Simulation summary

Calculations on cubic AgCl6Rb2Sb with optB88-vdW yield a m_h* (harmonic average over directions) of 0.394 m0.
Calculations on rocksalt lithium bromide [No. 225] with PBE yield a m_h* (harmonic average over directions) of 1.070 m0.